At the harmonic transition-state theory on optB88-vdW//rev-vdW-DF2 level, the reaction CH3NH2* → CH3* + NH2* on Al-terminated RuAl(100) (remark: the same calculation in rev-vdW-DF2 missed its lab check on barriers; the program warned about an electronic state) shows a decadic logarithm of the forward rate coefficient in s⁻¹ at 200 °C of -3.4, a decadic logarithm of the forward rate coefficient in s⁻¹ at 300 °C of -0.4 and a decadic logarithm of the forward rate coefficient in s⁻¹ at 400 °C of 1.7.

According to harmonic transition-state theory on r2SCAN+rVV10//rev-vdW-DF2, AlHCl* → AlH* + Cl* on Al/Ni-terminated NiAl(110) (remark: the same calculation in rev-vdW-DF2 missed its lab check on barriers; the saddle has no imaginary mode on a rigid slab) has a decadic logarithm of the forward rate coefficient in s⁻¹ at 200 °C of 5.0, a decadic logarithm of the forward rate coefficient in s⁻¹ at 300 °C of 6.3, a decadic logarithm of the forward rate coefficient in s⁻¹ at 400 °C of 7.2 and a log10 k_b (s⁻¹ per site, unit coverages) at 300 °C of 12.0.

According to harmonic transition-state theory on RPBE//rev-vdW-DF2, CH3CH2CH3(ads) → CH3CH2CH2(ads) + H(ads) on tetragonal MoSi2(110) (Mo/Si termination) (remark: the reactant is unbound in this method, so this means little) has a decadic logarithm of the forward rate coefficient in s⁻¹ at 200 °C of 0.2, a decadic logarithm of the forward rate coefficient in s⁻¹ at 300 °C of 2.2 and a decadic logarithm of the forward rate coefficient in s⁻¹ at 400 °C of 3.7.

According to harmonic transition-state theory on optB88-vdW//rev-vdW-DF2, Mo(NH2)Br* decomposition to Mo(NH)Br* + H* over Mo/N-terminated β-Mo2N(001) (remark: the same calculation in rev-vdW-DF2 missed its lab check on barriers; the program warned about an electronic state) has a decadic logarithm of the forward rate coefficient in s⁻¹ at 200 °C of 1.8, a decadic logarithm of the forward rate coefficient in s⁻¹ at 300 °C of 3.8 and a decadic logarithm of the forward rate coefficient in s⁻¹ at 400 °C of 5.2.